LDA run on NbTe4 (C2/c) finished: calculated electronic gap between occupied and empty levels = 0.000 eV